Computed values

a-InGaZnO (In:Ga:Zn = 1:4:1), Ga atom (bonded to 4 O; 2.15 Å from the defect) at an O vacancy (charge +2; the missing O was bonded to 2 Ga and 1 Zn; nearest metals Ga at 2.2 Å, Zn at 2.5 Å, Ga at 2.9 Å, Ga at 3.0 Å and Ga at 3.2 Å) | DFT-r2SCAN (remark: such values missed their lab check; a learned potential made the glass; includes a lasting rearrangement of the glass) | quadrupole coupling C_Q of ⁷¹Ga: 18.6 MHz | field-gradient asymmetry η: 0.21